With rev-vdW-DF2, we obtain for SiH3CH3 adsorbed on Ni/Si-terminated NiSi(111) precovered with 1.7 CH2CHCH2 per nm² (1.16 nm² cell) a C-H bond length within the adsorbate of 1.10 Å, a C-Si bond length within the adsorbate of 1.87 Å and a longest Si-H bond length within the adsorbate of 1.52 Å. With transition-state theory with Eckart tunneling on PW6B95-D3(BJ)//ωB97X-D3(BJ), we obtain for the gas-phase ligand exchange SiF4 + BCl3 → SiClF3 + BCl2F (remark: not checked against measurements) a log10 of the rate constant in cm³ molecule⁻¹ s⁻¹ (100 °C, high-pressure limit) of -29.9, a log10 of the rate constant in cm³ molecule⁻¹ s⁻¹ (200 °C, high-pressure limit) of -26.6, a log10 of the rate constant in cm³ molecule⁻¹ s⁻¹ (300 °C, high-pressure limit) of -24.3 and a log10 of the rate constant in cm³ molecule⁻¹ s⁻¹ (400 °C, high-pressure limit) of -22.7. Calculations on a single platinum adatom at the B-type step edge, with its triangular microfacet, on rhodium (111) with transition-state theory on r2SCAN+rVV10 with PBEsol's prefactor (remark: this method missed its lab check on barriers; the slab's magnetism may be an artefact; the prefactor is assumed, and may be tenfold off) yield a rate per path of descending the step by exchange (25 °C) of 1.2e+06 s⁻¹, a rate per path of descending the step by exchange (100 °C) of 2e+07 s⁻¹, a rate per path of descending the step by exchange (250 °C) of 5e+08 s⁻¹ and a rate per path of descending the step by exchange (400 °C) of 3e+09 s⁻¹. With HSE06, we obtain for C at the O position adjacent to Y at the Zr position in baddeleyite (ZrO2) (in its lowest form at each charge) (remark: not checked against measurements) a transition level above valence band (+2/0) of 3.21 eV, a pressure coefficient of the transition level's height above the valence band (+2/0) of 14 meV/GPa and a pressure coefficient of the transition level's depth below the conduction band (+2/0) of -18 meV/GPa. Calculations on the band of the rock of CH3 bonded to Si (the lower in wavenumber of 2 such; one mode per cell) at the reacting site after the step SiMe2(NMe2)2 → SiMe2(NMe2)* + NMe2* on Al2O3(0001) (α phase, bare surface) (1.4 nm² cell) with rev-vdW-DF2 (remark: not checked against measurements; other bonds also changed, which the equation doesn't show; the product may have lower forms) yield an infrared intensity (per cell, field normal to the surface) of 0.9 km/mol. Calculations on the aqueous cleavage of the Si-Si bond of SiHF-Si on an edge of a ten-atom silicon cage capped with H, as on a (100) face (a cluster model of silicon), by HF with H3O⁺ (3 further explicit waters, etchant at 1 mol/L, its parts already together, an alternative to the lowest path found, associative path) with r2SCAN-D4/SMD//B3LYP-D4 (remark: this method missed its lab check; the vibrations don't confirm a saddle) yield a Gibbs energy barrier at 25 °C (largest rise from the reactants or any minimum reached first) of 113.9 kJ/mol. With HSE06 (relaxed in HSE06), we obtain for interstitial H in amorphous InGaZnO4 of low density (4.75 g/cm³) (168-atom sample no. 8, Fermi level at the conduction band minimum, against ½H2) (remark: a learned potential made the glass; the activation energy is too high, to judge by measurements) a lowest formation energy plus long-range migration barrier (charge +1) of 0.51 eV. Calculations on an N dangling bond + F, backed by two Si, near the interface of Si3N4 on polar GaN faces (2.5 Å into the amorphous Si3N4 from interface 2, the N face, (000-1), of GaN against Si3N4) with HSE06 (remark: one site in one model; shallow levels aren't counted; a lower structure may be missing; the passivant doesn't stay bonded at the defect; the defect moves or rebonds away from this site) yield a stable charge with the Fermi level at the VBM of GaN of 2 e and a stable charge with the Fermi level at the CBM of GaN of 0.00 e. Calculations on the reaction CH3* + H* → CH4(g) (recombinative desorption) at two bonded surface atoms (Ga-CH3 and N-H) on otherwise bare GaN (10-10) face strained +1.5% parallel to the surface (1.35 nm² cell) with ωB97M-V//r2SCAN+rVV10 (remark: r2SCAN+rVV10 missed its lab check on barriers) yield an activation barrier of 2.58 eV and a reverse barrier (from the adsorbed products) of 1.14 eV. With LAK on r2SCAN geometries, we obtain for an In atom (bonded to 4 O and 1 H; to 5 O without the defect; 1.95 Å from the defect) at an O vacancy holding one H (charge +1; as H on metal; the missing O was bonded to 2 In and 2 Zn; nearest metals Zn at 1.9 Å, In at 2.1 Å, In at 2.2 Å, Zn at 2.7 Å and Zn at 3.4 Å) in amorphous In-Zn mixed oxide with a molar In-to-Zn ratio of 1:2 (remark: such values missed their lab check, which had only other elements; a learned potential made the glass; includes a lasting rearrangement of the glass) a quadrupole coupling C_Q of ¹¹⁵In of 248 MHz. With r2SCAN, we obtain for N at the P position adjacent to O at the P position in GaP (charge -1) (remark: such values missed their lab check, which had only other elements; one k-point can split like atoms by about 0.3 eV) an initial-state Ga 2p binding-energy shift from the perfect crystal (one atom 1.2 Å from the defect's centre) of -0.14 eV, an initial-state Ga 2p binding-energy shift from the perfect crystal (one atom 2.0 Å from the defect's centre) of 0.18 eV, an initial-state Ga 2p binding-energy shift from the perfect crystal (one atom 2.8 Å from the defect's centre) of 0.00 eV, an initial-state Ga 2p binding-energy shift from the perfect crystal (one atom 2.9 Å from the defect's centre) of 0.15 eV, an initial-state Ga 2p binding-energy shift from the perfect crystal (one atom 3.1 Å from the defect's centre) of -0.04 eV and an initial-state P 2p binding-energy shift from the perfect crystal (one atom 3.1 Å from the defect's centre) of -0.39 eV. Calculations on surface decomposition of CH3CH(CH2)NC(CH3)NC(CH3)CH3* to CH3C(CH3)NC(CH3)NCH(CH2)CH2* + H* on the Al termination of NiAl(100) with optB88-vdW//rev-vdW-DF2 (remark: not checked against measurements) yield a reaction energy (each species adsorbed separately) of -0.60 eV.